When SrPdAgSb2 (I-4m2) is calculated with r2SCAN+rVV10, the electrons per atom (filled shells, Pd 4d) is 9.5, the band centre from the Fermi level (filled shells, Pd 4d) is -2.99 eV, the electrons per atom (filled shells, Ag 4d) is 9.8, the band centre from the Fermi level (filled shells, Ag 4d) is -5.47 eV, the electrons per atom (filled shells, Sb 5s) is 1.7 and the band centre from the Fermi level (filled shells, Sb 5s) is -9.98 eV.
When triclinic B₄Mo₃O₁₂Sr (P1, no. 1) is calculated with r2SCAN+U, the mean Bader charge (Sr) is 1.68 e, the mean Bader charge (Mo) is 2.19 e, the mean Bader charge (B) is 2.42 e and the mean Bader charge (O) is -1.50 e.
We ran r2SCAN+U on HgNiOsO6 (P312) and found that its nearest neighbours (Os–O) is 1.86 Å, its nearest neighbours (Ni–O) is 2.01 Å and its nearest neighbours (Hg–O) is 2.34 Å.
We ran r2SCAN on orthorhombic barium neodymium titanium oxide BaNd₂Ti₃O₁₀ (Cmcm, no. 63) and found that its electron density of states mass is 1.3 m_e, its effective density of conduction states at 300 K is 3.5e+19 per cm³, its distance to the next conduction band is 0.36 eV, its hole mass is 1.8 m_e, its hole density of states mass is 3.2 m_e and its effective density of valence states at 300 K is 1.4e+20 per cm³.